First-principles data

compound  case  functional  remark  quadrupole interaction constant C_Q of the ⁷¹Ga nucleus [MHz]  EFG tensor asymmetry
amorphous phase of InGaZnO$_{4}$ (3 K/ps quench)  Ga atom (bonded to 5 O; 3.55 Å from the defect) at an O vacancy holding one H (charge -1; as H on metal; the missing O was bonded to 2 In, 1 Ga and 1 Zn; nearest metals Zn at 1.7 Å, Ga at 1.7 Å, In at 2.0 Å, In at 2.3 Å and Zn at 3.2 Å)  r2SCAN meta-GGA  such values missed their lab check; a learned potential made the glass; it may ionize in a larger cell; metals trap two of the electrons, and in HSE06 such forms are almost never as stable as charge +1  10.0  0.78
Ga$_{2}$O$_{3}$ in the amorphous state  Ga atom (with a share of the trapped electrons; neighbours O at 1.92, 1.98, 2.00 and 2.05 Å; nearest metal Ga at 2.63 Å; 1.58 Å from the defect) at an O vacancy (charge 0; the missing O was bonded to 3 Ga; nearest metals Ga at 1.5 Å, Ga at 1.6 Å, Ga at 2.5 Å, Ga at 3.3 Å and Ga at 3.3 Å)  LAK on r2SCAN geometries  such values missed their lab check; a learned potential made the glass  -13.8  0.82